First-principles data

We ran ωB97M-V/SMD//B3LYP-D4 on the aqueous oxidation of the Si-Sb bond of SiH2(OH)-SbH2 (a cluster model of antimony-doped silicon) by H2O2 (1 M etchant, +3 explicit H2O, multi-step oxidation) (remark: this method missed its lab check) and found that its ΔGRC relative to isolated reactants (T = 25 °C) is 24.3 kJ mol⁻¹, its ΔG(INT1, adduct) at 25 °C relative to separated reactants is 76.2 kJ mol⁻¹, its G_rel(TS2) at 25 °C (Si–Sb bond rupture, isolated reactants = 0) is 77.0 kJ mol⁻¹, its Gibbs free energy of the second intermediate (bond cleaved, new group on the central atom) relative to the separated reactants at 25 °C is 64.2 kJ mol⁻¹, its Gibbs energy of the third transition state relative to the separated reactants (Sb-O forms, O-O breaks and H transfer, 25 °C) is 85.5 kJ/mol and its relative Gibbs energy of the post-reaction complex (25 °C, separated reactants as zero) is -408.1 kJ mol⁻¹.
We ran ωB97M-V//ωB97X-D3(BJ) on the gas-phase dissociation Ti(vinyl)4 → Ti(vinyl)3 + C2H3 (remark: not checked against measurements) and found that its bond dissociation energy at 0 K is 2.51 eV.